CsRb$_2$TaTe$_4$ (I$\bar{4}$2m); PBEsol; lowest Γ-point phonon frequency excluding acoustic modes (imaginary reported as negative) 33.66 cm-1; mean electronic dielectric constant ε$_∞$ 5.065; static refractive index n(0) averaged over directions 2.251